DFT results

* MgSc4C2S (P-6m2), neutral Sc vacancy (6-fold site), 32-atom cell: optB86b-vdW density of states within about 0.4 eV of the Fermi energy 0.394 states/eV per atom
* ZrTi3NbN5 (R3m), neutral Nb-on-Zr antisite, 40-atom cell: r2SCAN meta-GGA (remark: doubtful: the cells may differ in a second way, such as a distortion that only some of them made, so their differences needn't come from the stated change) density of states within about 0.4 eV of the Fermi energy 0.396 states/eV per atom
* CrB-type NiB, neutral interstitial He, 24-atom cell: LAK density of states within about 0.4 eV of the Fermi energy 0.282 states/eV per atom
* CaAg6In6 (C2/m): DFT (PBEsol) density of states within about 0.4 eV of the Fermi energy 0.334 states/eV per atom
* TaTi3Mo2 (P4/mmm): DFT-LDA density of states within about 0.4 eV of the Fermi energy 1.484 states/eV per atom
* Co3GaAl2 (P4/mmm), Cu substitutional on Ga, 1 in 4: r2SCAN meta-GGA density of states within about 0.4 eV of the Fermi energy 0.392 states/eV per atom
* Sr5Au4Ge (P4/mmm): r2SCAN meta-GGA density of states within about 0.4 eV of the Fermi energy 0.546 states/eV per atom
* Ca5Zn3 (Fmmm), Ni substitutional on Zn (8-fold site), 1 in 12: r2SCAN+rVV10 density of states within about 0.4 eV of the Fermi energy 0.780 states/eV per atom
* Cr2C (R-3m): AM05 density of states within about 0.4 eV of the Fermi energy 0.896 states/eV per atom
* MgPb2Sn2S5 (R3m), As substitutional on S (site 3 of 5), 1 in 15: DFT (PBEsol) density of states within about 0.4 eV of the Fermi energy 0.219 states/eV per atom
* Ti2ZrMoSe8, S substituting for Se (next to 1 Mo and 2 Ti) in a sheet, 1 in 16: r2SCAN+D3(BJ)-ATM density of states within about 0.4 eV of the Fermi energy 0.270 states/eV per atom, spin polarization around the Fermi energy 53.83 %, total magnetization of the cell 4.235 μB, largest local magnetic moment (spin contribution) 1.634 μB
* Fe5Co7 (P3m1), Mn substitutional on Co (site 7 of 7), 4.76% Mn: r2SCAN meta-GGA density of states within about 0.4 eV of the Fermi energy 0.887 states/eV per atom, spin polarization around the Fermi energy -71.00 %, total magnetization of the cell 80.29 μB, largest local magnetic moment (spin contribution) 3.465 μB
* AuCu (Pmma), Ga substitutional on Au, 1 in 16: r2SCAN+SOC density of states within about 0.4 eV of the Fermi energy 0.288 states/eV per atom
* Na2FeBr4 (Cmmm), Cl substitutional on Br (5-fold site), 25% Cl: DFT (PBEsol) density of states within about 0.4 eV of the Fermi energy 0.464 states/eV per atom, spin polarization around the Fermi energy -99.98 %, total magnetization of the cell 4 μB, largest local magnetic moment (spin contribution) 3.496 μB
* ZrRhCuSi2 (I-4m2), Zn substituting for Cu, 1 in 5: SOGGA11 density of states within about 0.4 eV of the Fermi energy 0.463 states/eV per atom
* Sc7TaPt2Pd4Zn2 (R3m), far pair: r2SCAN+D3(BJ) density of states within about 0.4 eV of the Fermi energy 0.674 states/eV per atom